| Compound | Symmetry | System | Functional | Remark | Result |
|---|---|---|---|---|---|
| InGaZnO4 (amorphous, 6.9 surface OH per nm²) | - | Al atom (bonded to 3 C, and to O of the surface) of intact adsorbed AlEt3, adsorbate coverage of 0.86 per nm² | r2SCAN ΔSCF on r2SCAN+rVV10 geometries | not checked against measurements; one small patch, and a learned potential made the glass; the surface is metastable, as it has a lower form; at best metastable, as a reacted form is lower | Al 2p3/2 BE shift vs. Al bonded to 3 C in AlEt3(g) -2.15 eV; initial-state part of the Al 2p3/2 shift (relative to Al bonded to 3 C in gaseous AlEt3) -1.12 eV; final-state (screening) part of the Al 2p3/2 shift (relative to Al bonded to 3 C in gaseous AlEt3) -1.03 eV |
| AlH2(acac) adsorbed on Al/Ir-terminated IrAl(110) | - | acac: acetylacetonate | r2SCAN+rVV10//rev-vdW-DF2 | the same calculation in rev-vdW-DF2 missed its lab check on binding energies; a bond is so stretched that an adsorbate may be little more than its pieces | harmonic-oscillator adsorption free energy at 10 Pa, 200 °C -2.92 eV; harmonic-oscillator adsorption free energy at 10 Pa, 300 °C -2.64 eV; harmonic-oscillator adsorption free energy at 10 Pa, 400 °C -2.37 eV |
| Ni2Si | Pnma | (101) surface, outer planes as cut: Si/Si/Ni/Ni at depths of 0.0/0.8/1.1/1.4 Å, axes: 5.0 × 3.7 × 7.0 Å | optB88-vdW//rev-vdW-DF2 | not checked against measurements | surface energy (at mid-range chemical potentials) 1.98 J m-2 |
| aqueous SiF3-OSi(OSiH3)3 | - | before any attack on the bond shown by the dash | ωB97M-V/SMD//B3LYP-D4 | - | Si-O WBO (bond to leaving group) 0.79; IAO-derived charge of the silicon center 2.15 e; net atomic charge of the leaving O from IAO population analysis -1.02 e; HOMO level -11.067 eV; LUMO energy level (E_LUMO, potentially a diffuse state) 0.544 eV |
| bare NiAl(110) | - | C atom (bonded to 3 H and N; one of 3 alike) of intact adsorbed AlH3(NMe3), coverage 1.08 per nm² | r2SCAN ΔSCF on r2SCAN+rVV10 geometries | its lab check passed, but had no case like this; the hole is probably overscreened in this small cell; a charge-transfer final state, so the main line may lie higher | EB(C 1s) (EF = 0, calibrated to one experimental line) 287.24 eV |
| amorphous SiO2 with 4.1 OH per nm² | - | reaction Mo(CO)6 → Mo(CO)5* + CO at a full inhibitor layer of trimethoxy(phenyl)silane (bound by SiPh(OMe)3 + H* → SiC8H11O2* + CH4O; 2.1 per nm²), less one molecule per cell,, 1.45 nm² cell, gas at 10 Pa | transition-state theory on ωB97M-V//r2SCAN+rVV10 | not checked against measurements; one patch of a glass that a learned potential made; the reference layer relaxed to a lower form; the slab has a lower form; with estimated vibrations | Ea(from adsorbed state, 250 °C) in the Arrhenius rate law 1.23 eV; log10 k_fwd (k_fwd in s⁻¹, adsorbed reactant) at 250 °C 0.4; base-10 logarithm of the reverse rate coefficient in s⁻¹ at 250 °C 7.0; decadic logarithm of the reaction probability per incident molecule at 250 °C -9.8 |
| 2H-WS2 (P63/mmc) substitutionally doped with vanadium to 3.7×10²⁰ cm⁻³ (2% of the tungsten sites) | - | layered bulk, neutral dopants in a periodic supercell, undoped r2SCAN+rVV10 lattice parameters, without SOC | r2SCAN on r2SCAN+rVV10 geometries | not checked against measurements | number of valence-band holes per acceptor 1 |
| 5-layer stack of BN in Ab Bc Cb Ac Cb stacking | - | sites labeled bottom to top, uppercase for anions and lowercase for cations | r2SCAN+rVV10 | - | interlayer distance between the facing atomic planes of layers 1 and 2 from the bottom 3.278 angstrom; interlayer distance between the facing atomic planes of layers 2 and 3 from the bottom 3.276 angstrom; interlayer distance between the facing atomic planes of layers 3 and 4 from the bottom 3.262 angstrom; interlayer distance between the facing atomic planes of layers 4 and 5 from the bottom 3.275 angstrom |
| reaction MgH(OH)(g) + e⁻ → MgH⁻(g) + OH(g) | - | - | CCSD(T)//ωB97X-D3(BJ) | not checked against measurements | thermodynamic threshold (T = 0 K) 3.96 eV |
| TiTaN2 | I41/amd, #141 | Ni_Ta center, alloy with ordered site occupancies | DFT (r2SCAN) | - | q_Bader(Ni) 0.48 e; Ni magnetic moment 0.0 μ_B; relaxation volume 1.0 Å3; d_min(Ni-N) 1.92 angstrom; d_min(Ni-Ti) 2.49 angstrom |
| amorphous ternary oxide containing indium and gallium in a mole ratio of 2 to 1 | - | O atom (of those within 4 Å) whose 1s level changes most at interstitial H (charge -1) | LAK ΔSCF on r2SCAN geometries | not checked against measurements; a learned potential made the glass; some sites include a lasting rearrangement of the glass; most sites probably have a lower form | 1-sigma scatter of the oxygen 1s core-electron binding energy shift (ΔCEBE) across 8 sites 0.36 eV |
| amorphous In-Ga-Zn-O (In:Ga:Zn = 2:1:1) | - | Zn atom (bonded to 4 O; 2.69 Å from the defect) at interstitial H (charge -1; as a hydroxyl; nearest metals Ga at 2.4 Å, In at 2.5 Å, In at 2.6 Å, Zn at 2.7 Å and In at 3.0 Å) | DFT (r2SCAN) | not checked against measurements; a learned potential made the glass; it may ionize in a larger cell; metals trap two of the electrons, and in HSE06 such forms are almost never as stable as charge +1; without the cell's charged background, about 0.2 eV higher per unit of positive charge; with the core hole its sign may differ | Zn 1s XPS binding energy shift (initial-state approximation) referenced to the mean of all Zn sites in the defect-free film -0.11 eV; Zn 1s BE shift (initial state only, same atom, defective minus pristine) -0.24 eV |